Simulation summary

Crystal & Symmetry & Functional & Result \\
\hline
InGa2AlSb4 & No. 111 & DFT-LDA & lowest ω_opt(Γ) (< 0 if imaginary) 41.98 cm⁻¹ \\
BeCd2Zn5Se8 & No. 160 & r²SCAN0+SOC & computed energy band gap 2.76 eV \\